DFT results

We ran DFT (PBEsol) on O substituting for N (site 1 of 2) in Mn2N (P-31m) (1 in 9) and found that its substitution energy is -0.03 eV.
We ran r2SCAN+SOC on ordered W$_{0.75}$Mo$_{0.25}$C (P$\bar{6}$m2) and found that its density of states within about 0.2 eV of the Fermi level is 0.154 states/eV per atom.
We ran r2SCAN+rVV10 on InGa$_{2}$ (Fd$\bar{3}$m) (remark: doubtful) and found that its density of states within about 0.4 eV of the Fermi level is 0.445 states/eV per atom.
When a (010) film of Ca$_{2}$AlSi (about 11 Å thick (on the ordered crystal's own axes), with Li for the outermost Ca) is calculated with HISS, the work function is 3.99 eV.